Calculated properties

1. O1-NiO$_{2}$ (space group P$\bar{3}$m1): HSE06+D3 mean atomic volume 10.1 Å^3/atom
2. Pb2HgSn2S5 (space group R-3m): GGA-PBEsol mean atomic volume 23.7 Å^3/atom